First-principles data

[LAK on r2SCAN geometries] amorphous InGaZnO4 of low density (4.75 g/cm³), O atom (bonded to 2 Ga and 1 Zn; 3.95 Å from the defect) at an O vacancy (charge 0; the missing O was bonded to 2 In and 1 Zn; nearest metals In at 2.1 Å, In at 2.2 Å, Zn at 2.5 Å, Zn at 2.8 Å and Zn at 3.6 Å) (remark: such values missed their lab check; a learned potential made the glass; the sign means little, as η is near 1): ¹⁷O NMR quadrupolar coupling parameter C_Q = -3.73 MHz